Q: What does PET-OMat-S (machine-learned potential) give for ordered PbGe0.5Si2.5 in Cmm2 (ε_[001] = -0.8%, uniaxial)?
A: The energy relative to the unstrained cell is 0.429 meV/atom and the uniaxial stress, positive in tension is -0.556 GPa.